DFT results

* interstitial H near the interface of monoclinic HfO2(001) on amorphous SiO2, 3.2 Å into the amorphous SiO2 from interface 2, bonded to 1 O at charge +1, bonded to 1 Si at charge -1: TASK (remark: one site in one model; a metastable level in HSE06; its depth differs with its charge; the same calculation in HSE06 missed its lab check) transition level above valence band of monoclinic HfO2 (+1/0) 5.35 eV, transition level above valence band of monoclinic HfO2 (0/-1) 2.81 eV